DFT results

o-Hf₀.₅Zr₀.₅O₂ (Pca2₁, polar) with 1.56% of O sites vacant and uncompensated ((111) film, ε_xx = ε_yy = 0%, single SQS cell (Hf₁₆Zr₁₆O₆₃), lowest unconstrained switching pathway found, 32 f.u. switched) was studied in HSE06 on r2SCAN+rVV10 geometries, where its calculated band gap (at the transition state) equals 2.30 eV.
A Rh dopant on a Ga site (RhGa) in GaN (charge +1, spin 1/2, about C1 symmetry, nucleus: Rh with 4 N at 1.95 to 2.00 Å, part of the defect and with the most spin) was studied in HSE06, where its net spin on the atom (in its Voronoi cell) equals 0.573 electrons, its net p spin on the atom (in its PAW sphere) equals 0.032 electrons, its net d spin on the atom (in its PAW sphere) equals 0.499 electrons and its net f spin on the atom (in its PAW sphere) equals 0.001 electrons.